With PET-OMat-S+D3(BJ) (machine-learned potential), we obtain for GaInS2 [P-6m2] a ΔEf of -0.64 eV/atom. With TPSS, we obtain for CSiO4 [Imm2] a ΔEf of -1.75 eV/atom.